First-principles data

## CuPdTa3 in I4mm, No. 107
r2SCAN results
shear modulus: 77.7 GPa
Young's modulus: 207 GPa
Poisson ratio: 0.33
density: 14.7 g/cm³
hydrostatic bulk modulus: 207 GPa
universal anisotropy index: 0.70